{"formula": "Ca₂ZnAs₂", "sg": "Ibam", "xc": "r²SCAN", "mean Bader basin volume V_Bader of Ca [Å³]": 14.7, "mean Bader basin volume V_Bader of Zn [Å³]": 14.2, "mean Bader basin volume V_Bader of As [Å³]": 37.4}
{"formula": "TmCrO4", "sg": "I4122", "xc": "r2SCAN+U", "mean Bader basin volume V_Bader of Tm [Å³]": 11.7, "mean Bader basin volume V_Bader of Cr [Å³]": 7.5, "mean Bader basin volume V_Bader of O [Å³]": 14.2}